Calculated properties

When Hf6Ga2N (Fm-3m) is calculated with GGA-PBEsol, the ΔE$_{f}$ is -0.6 eV/atom.
We ran HSE on a neutral Cu antisite on the S site (Cu$_{\mathrm{S}}$) (next to 3 Cr and 1 Cu) in CuZnCr$_{4}$S$_{8}$ (F222, orthorhombic) (28-atom simulation cell, with respect to the elemental phases) (remark: doubtful: it includes the strain energy of another functional's geometry) and found that its formation energy is 2.3 eV.